pristine (111) facet of Pt, ordered monolayer of the phosphonic acid C8H19O3P (R-PO(OH)2 → RPO3H* + ½ H2, R = octyl), coverage 4.28 molecules nm⁻², 2 per surface cell / rev-vdW-DF2 (remark: this kind of calculation missed its lab check; includes a rearrangement of the surface) / molecular layer thickness, taken as the vertical distance from the uncoated surface's top atom to the layer's top atom, H not counted: 10.7 angstrom
bare GaN(101̄0) surface, ordered monolayer of the phosphonic acid C18H39O3P (R-PO(OH)2 → RPO3H* + H*, R = octadecyl, H* on a surface anion), coverage 4.06 molecules nm⁻², 2 per surface cell / rev-vdW-DF2 (remark: this kind of calculation missed its lab check; protons moved, so the layer isn't quite the equation's product) / molecular layer thickness, taken as the vertical distance from the uncoated surface's top atom to the layer's top atom, H not counted: 19.2 angstrom